{"compound": "Al2SnIBr5", "space_group": "P1, no. 1", "method": "SOGGA11", "remark": "doubtful: it includes the strain energy of another functional's geometry", "energy of mixing from Al2SnI6 and Al2SnBr6 in the R3 structure [meV/atom]": 8.094}
{"compound": "Cs2PuO2Cl4(001)", "space_group": "C2/m, no. 12", "system": "t_film = 17.7 Å", "method": "GGA-PBEsol", "mean distance to the nearest neighbour [Å]": 2.508, "distance between the film's outermost nuclei [Å]": 14.85, "shortest distance between two atoms [Å]": 1.750}
{"compound": "HfCo2Al5(100)", "space_group": "I4/mmm, no. 139", "system": "t_film = 3.9 Å", "method": "HSE", "remark": "doubtful: it includes the strain energy of another functional's geometry", "surface energy [J/m²]": 2.32}
{"compound": "Bi2MoO6", "space_group": "C2/m, no. 12", "method": "DFT-LDA", "remark": "doubtful: it includes the strain energy of another functional's geometry", "formation energy [eV per atom]": -1.92}
{"compound": "Pb2CdSeTe2", "space_group": "C2/m", "method": "HSE", "volume [Å³ per atom]": 31.1}
{"compound": "ordered Mg0.5Cd1.5Pt3Si", "space_group": "R3m, no. 160", "method": "r²SCAN", "volume [Å³ per atom]": 16.5}
{"compound": "CaNi3PdGa6", "space_group": "Amm2", "method": "r²SCAN", "density [g/cm³]": 7.357, "mean distance to the nearest neighbour [Å]": 2.499, "lattice constant a [Å]": 3.918, "lattice constant b [Å]": 7.001, "lattice constant c [Å]": 12.19, "mean distance from Pd to its 8 nearest neighbours [Å]": 2.603}
{"compound": "Sr2CuP2O8", "space_group": "C2/m, no. 12", "system": "neutral O-site vacancy (V_O) (site 1 of 3), 26-atom cell, chemical potentials of the pure elements", "method": "SevenNet-0+D3(BJ) (machine-learned potential)", "remark": "not the ground state", "formation energy [eV]": 4.62}
{"compound": "double perovskite Ca2FeReO6(010)", "system": "t_film = 11.1 Å", "method": "GGA-PBEsol", "remark": "doubtful", "electron affinity [eV]": 4.15}
{"compound": "BaPdIn(010)", "space_group": "C2/m, no. 12", "system": "t_film = 7.1 Å", "method": "HSE", "remark": "doubtful: it includes the strain energy of another functional's geometry", "surface energy [J/m²]": 0.72}
{"compound": "Ti6Ge2Pt", "space_group": "P-62m, no. 189", "method": "LAK", "theoretical band gap [eV]": 0.00}
{"compound": "Pd7Ge", "space_group": "Fm-3m, no. 225", "system": "neutral Pd-site vacancy (V_Pd) (next to 12 Pd), Pd-rich limit, 32-atom supercell", "method": "r²SCAN", "formation energy [eV]": 1.19}
{"compound": "Hf2CSe", "space_group": "R3m", "system": "(11-20) surface, 5.1 Å film", "method": "HSE03", "remark": "doubtful: it includes the strain energy of another functional's geometry", "surface energy [J/m²]": 2.13}
{"compound": "HP-Bi2O3", "system": "Ge substituting for Bi (Ge_Bi) (3-fold site), site fraction 1/16", "method": "N12", "theoretical gap between filled and empty levels [eV]": 0.260}
{"compound": "Ti2Ir", "space_group": "I4/mmm", "system": "neutral Ir-on-Ti antisite, 27-atom cell", "method": "MS-PBEl", "density of states within about 0.4 eV of the Fermi level [states/eV per atom]": 0.592}
{"compound": "VIn7Se8", "space_group": "P-6m2, no. 187", "system": "two solute atoms near each other", "method": "r²SCAN0", "remark": "doubtful", "theoretical widest gap near the Fermi level [eV]": 1.750}
{"compound": "Sr2Sn(001)", "space_group": "Pnma, no. 62", "system": "t_film = 10.0 Å", "method": "GGA-PBEsol", "electron affinity [eV]": 2.41}
{"compound": "YVO3", "space_group": "Pnma", "method": "GGA-PBEsol", "net magnetic moment [μB per atom]": 0.40}
{"compound": "ScPdIn2", "space_group": "C2/m, no. 12", "method": "PET-MAD-S 1.6 (machine-learned potential)", "remark": "without LO-TO splitting", "highest zone-center phonon frequency [cm⁻¹]": 193}
{"compound": "NbRu2Al", "space_group": "P4/mmm", "system": "(110) surface, 6.5 Å film", "method": "r²SCAN+rVV10", "remark": "doubtful: it includes the strain energy of another functional's geometry", "surface energy [J/m²]": 2.78}
{"compound": "InGa5Sb6", "space_group": "P3m1", "system": "neutral Ga vacancy (site 5 of 5), 36-atom cell, from the pure elements", "method": "GGA-PBEsol", "remark": "doubtful", "formation energy [eV]": 1.84}
{"compound": "SrGe2", "space_group": "Pnma", "system": "neutral Ar interstitial, 24-atom cell", "method": "r²SCAN", "remark": "doubtful", "theoretical widest gap near the Fermi level [eV]": 0.231, "theoretical gap between filled and empty levels [eV]": 0.231}
{"compound": "ordered In0.75Al0.25As", "space_group": "Cm, no. 8", "system": "neutral In-site vacancy (V_In) (site 2 of 6), 48-atom cell, chemical potentials of the pure elements", "method": "GGA-PBEsol", "remark": "doubtful: it relaxed to a cell whose proportions differ from the given one's by over 8%", "formation energy [eV]": 3.19}
{"compound": "MgCu5", "space_group": "F-43m, no. 216", "method": "GGA-PBEsol", "density of states within about 0.4 eV of the Fermi level [states/eV per atom]": 0.360}
{"compound": "Ca3N2(11-20)", "space_group": "P-3m1, no. 164", "system": "t_film = 9.6 Å", "expt.": "bulk Ca3N2 (α, anti-bixbyite, Ia-3): band gap = 1.55 eV", "method": "HSE", "theoretical smallest direct gap [eV]": 1.306}
{"compound": "Y3Bi2S(11-20)", "space_group": "P-3m1, no. 164", "system": "t_film = 8.4 Å", "method": "GGA-PBEsol", "density of states within about 0.2 eV of the Fermi level [states/eV per atom]": 0.358}
{"compound": "NbAu2", "space_group": "P6/mmm, no. 191", "method": "r²SCAN", "density of states within about 0.4 eV of the Fermi level [states/eV per atom]": 0.333}
{"compound": "Hf3Ru2Ni(110)", "space_group": "P4/mmm, no. 123", "system": "t_film = 11.3 Å", "method": "optB86b-vdW", "theoretical band gap [eV]": 0.00}
{"compound": "CuAsSe", "space_group": "Pnma", "method": "optB88-vdW", "density of states within about 0.4 eV of the Fermi level [states/eV per atom]": 0.132}
{"compound": "W2SnS5Te", "space_group": "Cm, no. 8", "system": "ultrathin sheet, layer number N = 1", "method": "r²SCAN+rVV10", "remark": "doubtful", "electron affinity [eV]": 5.44}
{"compound": "AlSiCN(11-20)", "space_group": "P3m1, no. 156", "system": "t_film = 10.8 Å", "method": "HSE", "theoretical band gap [eV]": 2.95}
{"compound": "β-SrCN2", "space_group": "R-3m", "system": "(10-10) surface, 3.4 Å film", "method": "GGA-PBEsol", "electron affinity [eV]": 2.59}